[r2SCAN] La2HfTiO4N2 in Pc: density = 7.51 g/cm³, energy above competing phases = 17 meV/atom, cohesive energy = 7.03 eV/atom
[r2SCAN] BeSiS3 in Pmna: density = 2.29 g/cm³, energy above competing phases = 32 meV/atom, cohesive energy = 4.38 eV/atom
[r2SCAN] Tc5Si3 in I4/mcm: density = 8.97 g/cm³, energy above competing phases = 24 meV/atom, cohesive energy = 6.09 eV/atom, states at Fermi level = 0.82 per eV per atom [experiment: Tc5Si3 (phase not stated): density = 8.968 g/cm³ (X-ray)]
[r2SCAN] Mo3RuAl5B3 in Cmcm: density = 6.36 g/cm³, energy above competing phases = 6 meV/atom, cohesive energy = 5.52 eV/atom, states at Fermi level = 0.20 per eV per atom